Calculated properties

Formula & System & Theory & Remark & Initial-state In 1s binding energy relative to the average for indium in the defect-free film [eV] & Initial-state contribution to the In 1s binding energy shift, referenced to the same atom with no defect present [eV] \\
\hline
amorphous In-Zn oxide (In:Zn = 2:1) & In atom (bonded to 6 O; to 5 O without the defect; 3.62 Å from the defect) at an O vacancy (charge +2; the missing O was bonded to 2 In and 2 Zn; nearest metals Zn at 2.0 Å, In at 2.2 Å, Zn at 2.3 Å, In at 2.4 Å and In at 3.6 Å) & r2SCAN & not checked against measurements; a learned potential made the glass; includes a lasting rearrangement of the glass; without the cell's charged background, about 0.2 eV higher per unit of positive charge; with the core hole its sign may differ & 0.08 & 0.16 \\